Computed values

Within r²SCAN + SOC, BiAsSe3 (P21/m) (remark: The undoped crystal's own electrons and holes change the coefficient by 10 μV/K or more up to 10¹⁸ per cm³ at 300 K, up to 10¹⁹ at 600 K and up to 10²⁰ at 900 K, and the second set's often at heavier doping and lower temperature too. Those values hang on the gap, and on giving electrons and holes the same relaxation time. r2SCAN usually makes a gap too narrow. HSE06 gives these bands a gap of 0.30 eV) is found to have a undoped Seebeck coefficient with scattering by density of states (300 K) of -39 μV/K, a undoped Seebeck coefficient with scattering by density of states (600 K) of 49 μV/K and a undoped Seebeck coefficient with scattering by density of states (900 K) of 33 μV/K. Within HSE06 + SOC, WMoSe4 (Cmm2) is found to have a undoped Seebeck coefficient with scattering by density of states (900 K) of 203 μV/K. FePSe (P21/c) was studied in r²SCAN + SOC (remark: The undoped crystal's own electrons and holes change the coefficient by 10 μV/K or more up to 10¹⁸ per cm³ at 300 K, up to 10²⁰ at 600 K and up to 10²⁰ at 900 K, and the second set's often at heavier doping and lower temperature too. Those values, of which some even have their sign reversed, hang on the gap, and on giving electrons and holes the same relaxation time. r2SCAN usually makes a gap too narrow. HSE06 gives these bands a gap of 0.94 eV), where its undoped Seebeck coefficient with scattering by density of states (300 K) equals 224 μV/K, its undoped Seebeck coefficient with scattering by density of states (600 K) equals 77 μV/K and its undoped Seebeck coefficient with scattering by density of states (900 K) equals 9 μV/K. pyrite PtP2 was studied in HSE06 + SOC, where its undoped Seebeck coefficient with scattering by density of states (900 K) equals 588 μV/K. Sc2S3 (C2/c) was studied in r²SCAN + SOC, where its undoped Seebeck coefficient with scattering by density of states (900 K) equals -342 μV/K. Bi3AsTe3 (P21/m) was studied in HSE06 + SOC, where its undoped Seebeck coefficient with scattering by density of states (300 K) equals -60 μV/K, its undoped Seebeck coefficient with scattering by density of states (600 K) equals -86 μV/K and its undoped Seebeck coefficient with scattering by density of states (900 K) equals -100 μV/K. CaIrIn4 (Pmma) was studied in HSE06 + SOC, where its undoped Seebeck coefficient with scattering by density of states (300 K) equals -9 μV/K, its undoped Seebeck coefficient with scattering by density of states (600 K) equals -17 μV/K and its undoped Seebeck coefficient with scattering by density of states (900 K) equals -24 μV/K. Within r²SCAN + SOC, ZnO (P63mc) (remark: The undoped crystal's own electrons and holes change the coefficient by 10 μV/K or more up to 10¹⁸ per cm³ at 900 K, and the second set's often at heavier doping and lower temperature too. Those values hang on the gap, and on giving electrons and holes the same relaxation time. r2SCAN usually makes a gap too narrow. HSE06 gives these bands a gap of 2.42 eV) is found to have a undoped Seebeck coefficient with scattering by density of states (600 K) of -916 μV/K and a undoped Seebeck coefficient with scattering by density of states (900 K) of -598 μV/K. Within r²SCAN + SOC, Ag2SnGeS4 (Pmn21) is found to have a undoped Seebeck coefficient with scattering by density of states (900 K) of 328 μV/K. Within r²SCAN + SOC, TlC3H2S (P-1) is found to have a undoped Seebeck coefficient with scattering by density of states (900 K) of -769 μV/K. MgB2C2 (Pnnm) was studied in r²SCAN + SOC, where its undoped Seebeck coefficient with scattering by density of states (900 K) equals 220 μV/K. Within HSE06 + SOC, ordered In1.5Al0.5F3 (Fmmm) is found to have a undoped Seebeck coefficient with scattering by density of states (900 K) of -193 μV/K. Ba2Ca2P2S (I4/mmm) was studied in r²SCAN + SOC (remark: The undoped crystal's own electrons and holes change the coefficient by 10 μV/K or more up to 10¹⁹ per cm³ at 900 K, and the second set's often at heavier doping and lower temperature too. Those values hang on the gap, and on giving electrons and holes the same relaxation time. r2SCAN usually makes a gap too narrow. HSE06 gives these bands a gap of 1.13 eV), where its undoped Seebeck coefficient with scattering by density of states (600 K) equals -615 μV/K and its undoped Seebeck coefficient with scattering by density of states (900 K) equals -425 μV/K. Within HSE06 + SOC, ZrRhBi (F-43m) is found to have a undoped Seebeck coefficient with scattering by density of states (600 K) of 890 μV/K and a undoped Seebeck coefficient with scattering by density of states (900 K) of 561 μV/K. Within HSE06 + SOC, PMCA Cu2ZnSnS4 is found to have a undoped Seebeck coefficient with scattering by density of states (600 K) of -813 μV/K and a undoped Seebeck coefficient with scattering by density of states (900 K) of -554 μV/K. TbCu4In (F-43m) was studied in r²SCAN + SOC (remark: The undoped crystal's own electrons and holes change the coefficient by 10 μV/K or more up to 10²⁰ per cm³ at 300 K, up to 10²¹ at 600 K and up to 10²¹ at 900 K, and the second set's often at heavier doping and lower temperature too. Those values hang on the overlap, and on giving electrons and holes the same relaxation time. r2SCAN can close a real gap. In the DFT code and without spin-orbit coupling, HSE06 gives these bands no gap), where its undoped Seebeck coefficient with scattering by density of states (300 K) equals -98 μV/K, its undoped Seebeck coefficient with scattering by density of states (600 K) equals -71 μV/K and its undoped Seebeck coefficient with scattering by density of states (900 K) equals -46 μV/K. monoclinic GeP was studied in r²SCAN + SOC (remark: The undoped crystal's own electrons and holes change the coefficient by 10 μV/K or more up to 10¹⁹ per cm³ at 900 K, and the second set's often at heavier doping and lower temperature too. Those values hang on the gap, and on giving electrons and holes the same relaxation time. r2SCAN usually makes a gap too narrow. HSE06 gives these bands a gap of 1.10 eV), where its undoped Seebeck coefficient with scattering by density of states (600 K) equals 171 μV/K and its undoped Seebeck coefficient with scattering by density of states (900 K) equals 221 μV/K. Within HSE06 + SOC, Ba2SrGa2As4 (C2/m) is found to have a undoped Seebeck coefficient with scattering by density of states (300 K) of -433 μV/K, a undoped Seebeck coefficient with scattering by density of states (600 K) of -238 μV/K and a undoped Seebeck coefficient with scattering by density of states (900 K) of -202 μV/K. Within HSE06, PrBi (Fm-3m) is found to have a undoped Seebeck coefficient with scattering by density of states (300 K) of 1 μV/K, a undoped Seebeck coefficient with scattering by density of states (600 K) of 2 μV/K and a undoped Seebeck coefficient with scattering by density of states (900 K) of 1 μV/K. W2SeS3 (P-6m2) was studied in HSE06 + SOC, where its undoped Seebeck coefficient with scattering by density of states (600 K) equals 504 μV/K and its undoped Seebeck coefficient with scattering by density of states (900 K) equals 366 μV/K. YMoN3 (P21/m) was studied in r²SCAN + SOC, where its undoped Seebeck coefficient with scattering by density of states (900 K) equals -554 μV/K. Within r²SCAN + SOC, Cu2HgSnS4 (I-42m) (remark: The undoped crystal's own electrons and holes change the coefficient by 10 μV/K or more up to 10¹⁹ per cm³ at 300 K, up to 10²⁰ at 600 K and up to 10²⁰ at 900 K, and the second set's often at heavier doping and lower temperature too. Those values, of which some even have their sign reversed, hang on the gap, and on giving electrons and holes the same relaxation time. r2SCAN usually makes a gap too narrow. HSE06 gives these bands a gap of 0.70 eV) is found to have a undoped Seebeck coefficient with scattering by density of states (300 K) of -54 μV/K, a undoped Seebeck coefficient with scattering by density of states (600 K) of -36 μV/K and a undoped Seebeck coefficient with scattering by density of states (900 K) of -31 μV/K. LaBiOS2 (P4/nmm) was studied in r²SCAN + SOC (remark: The undoped crystal's own electrons and holes change the coefficient by 10 μV/K or more up to 10¹⁸ per cm³ at 600 K and up to 10¹⁹ at 900 K, and the second set's often at heavier doping and lower temperature too. Those values, of which some even have their sign reversed, hang on the gap, and on giving electrons and holes the same relaxation time. r2SCAN usually makes a gap too narrow. HSE06 gives these bands a gap of 0.68 eV), where its undoped Seebeck coefficient with scattering by density of states (300 K) equals -374 μV/K, its undoped Seebeck coefficient with scattering by density of states (600 K) equals -238 μV/K and its undoped Seebeck coefficient with scattering by density of states (900 K) equals -206 μV/K. ZrPtSi (Pnma) was studied in HSE06 + SOC, where its undoped Seebeck coefficient with scattering by density of states (300 K) equals -27 μV/K, its undoped Seebeck coefficient with scattering by density of states (600 K) equals -46 μV/K and its undoped Seebeck coefficient with scattering by density of states (900 K) equals -48 μV/K.